Computed values

## Pb4SnS3Se2(100) slab [#44], 8.4 Å thick film
SevenNet-l3i5 (machine-learned potential) results
surface energy σ: 0.2 J m⁻²

## Ba4SrAu(010) slab [#11], 4.2 Å thick film
r2SCAN results
surface energy σ: 0.4 J m⁻²

## Zr2Ga(11-20) slab [#194], 9.6 Å thick film
PET-MAD-S 1.6 (machine-learned potential) results
surface energy σ: 1.8 J m⁻²

## CuCrS2 (copper chromium disulfide) [#160], (11-20) slab, 3.5 Å thick film
SCAN results
remark: doubtful: it includes the strain energy of another functional's geometry
surface energy σ: 0.7 J m⁻²

## Ca2Ag [P-62m], (10-10) surface, 7.1 Å film
PET-OMat-S (machine-learned potential) results
surface energy σ: 0.4 J m⁻²

## Nb5VW4 [P4/mmm], (110) surface, 9.0 Å film
HSE12 results
remark: doubtful: it includes the strain energy of another functional's geometry
surface energy σ: 2.9 J m⁻²

## MgZrTiO5(100) slab [#12], 10.0 Å thick film
rMS-RPBEl results
surface energy σ: 1.1 J m⁻²

## BaB6 (barium hexaboride) [#221], (110) slab, 6.0 Å thick film
r2SCAN results
surface energy σ: 2.7 J m⁻²

## BaSrAu4(100) slab [#71], 9.5 Å thick film
HSE06 results
remark: doubtful: it includes the strain energy of another functional's geometry
surface energy σ: 0.7 J m⁻²

## FrYO2(11-20) slab [#194], 7.1 Å thick film
PBEsol results
surface energy σ: 0.6 J m⁻²

## CoPdP(100) slab [#129], 3.6 Å thick film
LDA results
remark: doubtful: it includes the strain energy of another functional's geometry
surface energy σ: 2.0 J m⁻²

## Ni2MnGa [I4/mmm], (100) surface, 7.5 Å film
WC results
remark: doubtful: it includes the strain energy of another functional's geometry
surface energy σ: 2.3 J m⁻²

## AgCu2PSe4 [I-42m], (100) surface, 8.6 Å film
SevenNet-l3i5 (machine-learned potential) results
surface energy σ: 0.3 J m⁻²

## LaYAsSb(11-20) slab [#160], 4.3 Å thick film
HSE12s results
remark: doubtful: it includes the strain energy of another functional's geometry
surface energy σ: 0.9 J m⁻²

## CsHS (cesium hydrosulfide) [#87], (101) slab, 18.0 Å thick film
PBEsol results
surface energy σ: 0.2 J m⁻²

## YBiO4(001) slab [#13], 5.4 Å thick film
HSE06 results
surface energy σ: 0.9 J m⁻²

## Ta [P63/mmc], (0001) surface, 9.3 Å film
MS0 results
remark: doubtful: it includes the strain energy of another functional's geometry
surface energy σ: 3.6 J m⁻²
expt.: Ta (Im-3m): mean surface energy 2.5 J/m² (at the melting point)

## ScS (scandium monosulfide) [#194], (11-20) slab, 5.4 Å thick film
r2SCAN results
surface energy σ: 1.2 J m⁻²

## Cu2SiS3(010) slab [#43], 16.5 Å thick film
r2SCAN+D3(BJ)-ATM results
remark: doubtful: it includes the strain energy of another functional's geometry
surface energy σ: 0.6 J m⁻²

## NiFe2Se4(001) slab [#12], 10.4 Å thick film
PET-OMat-S (machine-learned potential) results
surface energy σ: 1.0 J m⁻²

## LaScNiS3(010) slab [#11], 3.7 Å thick film
PBEsol results
surface energy σ: 0.9 J m⁻²

## HfTiGe [I4/mmm], (001) surface, 7.4 Å film
MACE-MPA-0 (machine-learned potential) results
surface energy σ: 1.7 J m⁻²

## NiAu2Zn3(101) slab [#123], 8.6 Å thick film
OFR2 results
remark: doubtful: it includes the strain energy of another functional's geometry
surface energy σ: 1.2 J m⁻²

## Ta3Al [Cmcm], (010) surface, 9.5 Å film
HSE06 results
remark: doubtful: it includes the strain energy of another functional's geometry
surface energy σ: 2.9 J m⁻²